| crystal | symmetry | system | theory | result | lab value |
|---|---|---|---|---|---|
| KFeSeS | Cc | - | r2SCAN+rVV10 | crystallographic density D_x 3.34 g/cm³; energy relative to the most stable decomposition products 1 meV atom⁻¹; atomization energy per atom 3.88 eV per atom | - |
| SrZnO | Cmcm | - | r²SCAN | crystallographic density D_x 5.72 g/cm³; energy relative to the most stable decomposition products 40 meV atom⁻¹; atomization energy per atom 3.99 eV per atom; density of states at the Fermi level 0.10 per eV per atom | - |
| CrGa₄Ge | C2/m | - | r²SCAN | crystallographic density D_x 6.05 g/cm³; energy relative to the most stable decomposition products 80 meV atom⁻¹; atomization energy per atom 3.13 eV per atom; density of states at the Fermi level 0.15 per eV per atom | - |
| Cu2FeF6 | P21/c | - | r2SCAN+U | crystallographic density D_x 4.68 g/cm³; energy relative to the most stable decomposition products 16 meV atom⁻¹ | - |
| PdZrF₈ | P2₁/c | - | r2SCAN+rVV10 | crystallographic density D_x 4.95 g/cm³; energy relative to the most stable decomposition products 76 meV atom⁻¹; atomization energy per atom 4.41 eV per atom | - |
| Mg₄HfN₄ | P1̄ | - | r²SCAN | crystallographic density D_x 4.97 g/cm³; energy relative to the most stable decomposition products 109 meV atom⁻¹; atomization energy per atom 4.75 eV per atom | - |
| Sr₃SnO₄ | Cm | - | r²SCAN | crystallographic density D_x 5.39 g/cm³; energy relative to the most stable decomposition products 76 meV atom⁻¹; atomization energy per atom 5.07 eV per atom | - |
| SrCuN | P42/mmc | - | r²SCAN | crystallographic density D_x 5.28 g/cm³; energy relative to the most stable decomposition products 28 meV atom⁻¹; atomization energy per atom 4.01 eV per atom; density of states at the Fermi level 0.02 per eV per atom | - |
| AgSbTeS | R3m | - | vdW-DF3-opt2 | crystallographic density D_x 6.65 g/cm³; energy relative to the most stable decomposition products 48 meV atom⁻¹ | - |
| Ni₆V₂O₁₁ | P3̄ | - | r2SCAN+U | crystallographic density D_x 4.66 g/cm³; energy relative to the most stable decomposition products 172 meV atom⁻¹ | - |
| AgCu2PO4 | Cmcm | - | r2SCAN+rVV10 | crystallographic density D_x 6.05 g/cm³; energy relative to the most stable decomposition products 68 meV atom⁻¹; atomization energy per atom 4.61 eV per atom | - |
| Li3Mn8Al5 | Pm-3m | - | r²SCAN | crystallographic density D_x 4.30 g/cm³; energy relative to the most stable decomposition products 85 meV atom⁻¹; atomization energy per atom 3.16 eV per atom; density of states at the Fermi level 0.51 per eV per atom | - |
| Cr₃CoNiGeC | F4̄3m | - | r²SCAN | crystallographic density D_x 7.51 g/cm³; energy relative to the most stable decomposition products 35 meV atom⁻¹; atomization energy per atom 4.54 eV per atom; density of states at the Fermi level 0.45 per eV per atom | - |
| NiTe₂ (nickel ditelluride) | R3̄m | - | r2SCAN+rVV10 | crystallographic density D_x 7.34 g/cm³; energy relative to the most stable decomposition products 22 meV atom⁻¹; atomization energy per atom 3.53 eV per atom; density of states at the Fermi level 0.51 per eV per atom | NiTe2 (hexagonal, P-3m1): density = 7.575 g/cm³ (300 K) |
| Cu3FeGaRh3O9 | P3m1 | - | r2SCAN+U | crystallographic density D_x 6.56 g/cm³; energy relative to the most stable decomposition products 35 meV atom⁻¹ | - |
| Ti₄N₅ | I4/m | - | r²SCAN | crystallographic density D_x 4.74 g/cm³; energy relative to the most stable decomposition products 43 meV atom⁻¹; atomization energy per atom 6.47 eV per atom; density of states at the Fermi level 0.22 per eV per atom | - |
| Cr₂GeTe₃ | P3̄1m | - | r2SCAN+rVV10 | crystallographic density D_x 6.00 g/cm³; energy relative to the most stable decomposition products 211 meV atom⁻¹; atomization energy per atom 3.35 eV per atom; density of states at the Fermi level 0.52 per eV per atom | - |
| Pt4CuSb3 | R-3m | no spin | r2SCAN+rVV10 | crystallographic density D_x 13.38 g/cm³; atomization energy per atom 4.97 eV per atom; density of states at the Fermi level 0.42 per eV per atom | - |
| CaCuNiTe₃ | P1 | - | r²SCAN | crystallographic density D_x 6.16 g/cm³; energy relative to the most stable decomposition products 108 meV atom⁻¹; atomization energy per atom 3.55 eV per atom; density of states at the Fermi level 0.30 per eV per atom | - |
| VCrGe2 | P21/c | - | r²SCAN | crystallographic density D_x 6.71 g/cm³; energy relative to the most stable decomposition products 32 meV atom⁻¹; atomization energy per atom 4.12 eV per atom; density of states at the Fermi level 0.33 per eV per atom | - |
| AgTiVO₅ | P2₁/c | - | r2SCAN+rVV10 | crystallographic density D_x 4.60 g/cm³; energy relative to the most stable decomposition products 32 meV atom⁻¹; atomization energy per atom 5.82 eV per atom | - |
| CaVO₃F | P2₁/m | - | r²SCAN | crystallographic density D_x 3.65 g/cm³; energy relative to the most stable decomposition products 15 meV atom⁻¹; atomization energy per atom 5.85 eV per atom | - |
| CaNiAu₅As₃ | I4mm | - | r²SCAN | crystallographic density D_x 11.14 g/cm³; energy relative to the most stable decomposition products 181 meV atom⁻¹; atomization energy per atom 3.45 eV per atom; density of states at the Fermi level 0.40 per eV per atom | - |
| MnScTiO₅ | P1̄ | - | r2SCAN+U | crystallographic density D_x 4.32 g/cm³; energy relative to the most stable decomposition products 15 meV atom⁻¹ | - |